First-principles data

| Compound | System | Method | Remark | O 1s BE shift vs. mean O BE of the defect-free film [eV] |
|---|---|---|---|---|
| low-density amorphous InGaZnO4 (5.24 g/cm³) | O atom (neighbours Ga at 1.84 Å (which has 4 O), Ga at 1.96 Å (5 O), In at 2.11 Å (5 O); 2.43 Å from the defect) at an O vacancy (charge +2; the missing O was bonded to 1 In, 1 Ga and 1 Zn; nearest metals In at 2.5 Å, Zn at 2.7 Å, Ga at 2.8 Å, Zn at 3.0 Å and In at 3.1 Å) | HSE06 ΔSCF on r2SCAN geometries | not checked against measurements; a learned potential made the glass; without the cell's charged background, about 0.2 eV higher per unit of positive charge | 0.89 |